Calculated properties

We ran r2SCAN, averaged at 300 K on AsKP2Zn4 in R3m, rhombohedral and found that its average hole effective mass is 0.53 m_e.